{"formula": "amorphous InGaZnO4 (cooled at 270 K/ps)", "case": "O atom (neighbours Zn at 1.92 Å (which has 4 O), Ga at 1.99 Å (5 O), In at 2.05 Å (4 O), Zn at 2.14 Å (5 O); 1.76 Å from the defect) at an O vacancy (charge +2; the missing O was bonded to 2 In and 2 Zn; nearest metals Zn at 1.6 Å, Zn at 1.9 Å, In at 2.5 Å, In at 2.6 Å and Ga at 3.0 Å)", "xc": "LAK on r2SCAN geometries", "remark": "such values missed their lab check; a learned potential made the glass; includes a lasting rearrangement of the glass", "oxygen-17 quadrupolar coupling C_Q [MHz]": -2.29, "quadrupole asymmetry parameter η": 0.48}
{"formula": "In-Ga-Zn oxide (amorphous, 1:1:2 metal atomic ratio)", "case": "O atom (bonded to 1 In, 1 Ga and 2 Zn; 3.01 Å from the defect) at an O vacancy holding one H (charge -1; as H on metal; the missing O was bonded to 3 In and 1 Zn; nearest metals Zn at 1.9 Å, In at 2.2 Å, In at 2.6 Å, In at 3.1 Å and Zn at 3.7 Å)", "xc": "DFT-r2SCAN", "remark": "such values missed their lab check; a learned potential made the glass; metals trap two of the electrons, and in HSE06 such forms are almost never as stable as charge +1; includes a lasting rearrangement of the glass", "oxygen-17 quadrupolar coupling C_Q [MHz]": -1.99, "quadrupole asymmetry parameter η": 0.70}
{"formula": "amorphous In-Ga-Zn oxide (In:Ga:Zn = 2:1:1)", "case": "O atom (bonded to 3 In and 1 Zn; 2.79 Å from the defect) at interstitial H (charge -1; as a hydroxyl; nearest metals In at 2.4 Å, In at 2.6 Å, Zn at 2.6 Å, In at 2.6 Å and In at 3.3 Å)", "xc": "DFT-r2SCAN", "remark": "such values missed their lab check; a learned potential made the glass; it may ionize in a larger cell; metals trap two of the electrons, and in HSE06 such forms are almost never as stable as charge +1", "oxygen-17 quadrupolar coupling C_Q [MHz]": 3.96, "quadrupole asymmetry parameter η": 0.44}